Compound; Space group; Case; Method; Remark; Result
Zn substituting for Al at the coincidence interface of Al-terminated θ-CuAl2(001) with two sheets of graphene; -; one solute atom per 1.08 nm², matched at 3:20 surface cells, rotated by 15°, graphene strained by 3.5% and -0.4%; rev-vdW-DF2; "not checked against measurements; an idealized interface, with no sites tried inside the graphene"; energy of the solute at its most stable segregation site minus that on a substitutional site in bulk CuAl2 -0.21 eV
Cu2Al3; P-3m1; off-center Cl on Cu's site; DFT-PBEsol; "not checked against measurements; a lower pair with a displaced host atom isn't counted; only metastable, as the same atoms are lower as a pair"; ΔE_f relative to the most stable Cl site (Cu-rich limit set by E_f = 0 for a native defect) 0.14 eV